Computed values

At the GFN1-xTB (tight binding) level, 2H-WSSe (under biaxial strain of -2% in the (0001) plane) shows a volume of 17.2 Å^3/atom.

At the PBE level, the gallium aluminum antimonide Ga3Al2Sb5 (R3m) (under biaxial strain of +1.5% in the (0001) plane) shows a unit-cell parameter a of 4.467 Å, a c of 53.47 Å, a density of 4.701 g cm⁻³, a mean nearest-neighbour distance of 2.698 Å, a minimum distance from Al to its nearest neighbors of 2.699 Å and a distance from aluminum to the furthest atom in its first coordination sphere of 2.721 Å.

At the PET-OMat-S+D3(BJ) (machine-learned potential) level, the hafnium platinum selenide HfPtSe4 (P2/m) (+2% biaxial strain parallel to (100), zero out-of-plane strain) shows an E(ε) − E(0) of 7.575 meV per atom and a direction-averaged in-plane stress σip (positive for tension) of 2.583 GPa.

At the MACE-MPA-0 (machine-learned potential) level, GeSi4C (P3m1) shows a frequency of the lowest Γ-point optical mode (negative values denote imaginary frequencies) of 81.07 cm^-1.

At the LDA level, IrCo2Si6 (P-3m1) shows a volume of 13.1 Å^3/atom.

According to PBE, CrAu4 (I4/m) (spins alternating (101) planes) has a density of 16.02 g cm⁻³ and a mean nearest-neighbour distance of 2.863 Å.

At the PET-OMat-S (machine-learned potential) level, Zn5S2Se2Te (R3m) (+1.6% biaxial strain parallel to (0001), zero out-of-plane strain) shows an E(ε) − E(0) of 4.786 meV per atom and a direction-averaged in-plane stress σip (positive for tension) of 1.977 GPa.

At the HSE06 level, ZrSF2 (P4/mmm) shows a calculated energy gap of 2.07 eV.